{"compound": "hexagonal YNb3O6", "space_group": "P-62m", "method": "AFQMC on cohesion (with the RPA's size correction)", "AFQMC atomization energy per atom [eV/atom]": 7.24, "relative correlation contribution to the cohesive energy [%]": 45}
{"compound": "hexagonal CrTe", "space_group": "P6_3/mmc", "method": "r²SCAN", "elastic shear modulus [GPa]": 29, "elastic modulus (E) [GPa]": 75}